PET-OMAD-S (machine-learned potential) predicts that S3MoO12 (space group R-3, no. 148) has a Hill-averaged shear modulus G_H of 100.7 GPa, a VRH-averaged elastic modulus E of 217.6 GPa, an elastic tensor component C11 of 191.8 GPa, an elastic tensor component C12 of -17.88 GPa, an elastic tensor component C13 of 61.36 GPa and an elastic tensor component C33 of 214.1 GPa.
r2SCAN meta-GGA gives the lanthanum scandium aluminum oxide La2ScAlO6 (space group P4/mmm, no. 123) (at a pressure of 7.5 GPa) (remark: without LO-TO splitting) a highest-frequency Γ mode without LO–TO splitting of 804 cm⁻¹.